| Formula | Case | Theory | Remark | Result |
|---|---|---|---|---|
| Mg segregant at the N-terminated Mo(110)/TiN(111) coincidence interface | solute coverage 1 atom per 0.98 nm², 14:13 coincidence cell, 0.8° rotation, TiN strained 0.2% and -2.7% | r2SCAN | this method missed its lab check; an idealized interface, with no sites tried inside the TiN; the fracture surfaces are metastable | Rice-Wang change in cleavage work per impurity atom (negative when embrittling), impurity left on the Mo side of the cleaved interface -0.69 eV; Δ(2γ_int), solute on the Mo fracture surface -0.11 J/m^2 |
| Bi impurity in the Σ5 (001) twist GB of bcc Mo | one impurity atom per 0.99 nm² | r2SCAN | only its sign was checked against measurements | Rice-Wang ΔW_sep per solute, no solute migration to a better surface site after cleavage (< 0 embrittling) -2.40 eV; ΔW_sep (solute at its as-cleaved surface site) -0.39 J/m^2 |
| substitutional Co at the Al site of the Σ5 (210)[001] symmetric tilt grain boundary in CsCl-type NiAl | one impurity atom per 0.73 nm² | PBEsol | not checked against measurements | Rice-Wang ΔW_sep per solute, no solute migration to a better surface site after cleavage (< 0 embrittling) 0.77 eV |
| Zr at the coincidence heterointerface of Rh(111) on Si-terminated 3C-SiC(111) | solute coverage 1 atom per 0.75 nm², 4:3 coincidence cell, 30° rotation, SiC strained 0.7% and 0.7% | RPBE | the same calculation in r2SCAN missed its lab check; an idealized interface, with no sites tried inside the SiC; the conductor would break within itself first | Rice-Wang change in cleavage work per impurity atom (negative when embrittling), impurity left on the Rh side of the cleaved interface -0.11 eV |
| Al substituted for W at the coincidence interface of tetragonal WSi2(110) and the Si-terminated 3C-SiC(111) surface | solute coverage 1 atom per 0.71 nm², 4:9 coincidence cell, 0.2° rotation, SiC strained -1.7% and -2.5% | r2SCAN | this method missed its lab check; an idealized interface, with no sites tried inside the SiC; includes a transfer of charge that parted faces wouldn't have | Rice-Wang change in work of separation per solute atom, solute on the SiC fracture surface (negative if embrittling) -1.51 eV; ΔW_sep (solute on the SiC fracture surface) -0.34 J/m^2 |
| Sb substituting for Si at the metastable form of the coincidence interface of Si-terminated NiSi2(111) with N-terminated TiN(111) | solute coverage 1 atom per 0.88 nm², 7:12 coincidence cell, 10.9° rotation, TiN strained -2.8% and -2.8% | RPBE | the same calculation in r2SCAN missed its lab check; an idealized interface, with no sites tried inside the TiN; the clean interface may be only metastable; the fracture surfaces are metastable; the conductor would break within itself first | Rice-Wang change in work of separation per solute atom, solute on the TiN fracture surface (negative if embrittling) -1.65 eV |
| substitutional Co on a Mo site at the tetragonal MoSi2(110)/β-Si3N4(0001) coincidence interface | solute coverage 1 atom per 0.53 nm², 3:1 coincidence cell, 29.9° rotation, Si3N4 strained 3.1% and 2.8% | PBEsol | the same calculation in r2SCAN missed its lab check; an idealized interface, with no sites tried inside the Si3N4; the fracture surfaces are metastable; includes a transfer of charge that parted faces wouldn't have | Rice-Wang change in work of separation per solute atom, solute on the Si3N4 fracture surface (negative if embrittling) 3.84 eV |
| Ag at the coincidence interface of Mo(110) with Ta-terminated WC-type TaN(0001) | one solute atom per 1.05 nm², matched at 15:14 surface cells, rotated by 0.4°, TaN strained by 1.4% and -0.7% | RPBE | the same calculation in r2SCAN missed its lab check; an idealized interface, with no sites tried inside the TaN | Rice-Wang change in work of separation per solute atom, solute on the TaN fracture surface (negative if embrittling) -2.04 eV |